Ag2InAlO2Se2 in P1 | r²SCAN | calculated smallest direct gap 0.744 eV